DFT results

AM05 gives monoclinic ordered TiW₀.₅Mo₀.₅C₂ (P2/m) a DOS near E$_{F}$ (about ±0.2 eV) of 0.321 states/eV per atom. HSE12 predicts that Hg$_{2}$BC$_{2}$ (I4/mmm) has a DOS near E$_{F}$ (about ±0.2 eV) of 0.151 states/eV per atom, an elastic constant C$_{11}$ of 178.1 GPa, an elastic constant C$_{12}$ of 112.8 GPa, an elastic constant C$_{13}$ of 56.87 GPa, an elastic constant C$_{33}$ of 151.7 GPa and an elastic constant C$_{44}$ of 31.62 GPa.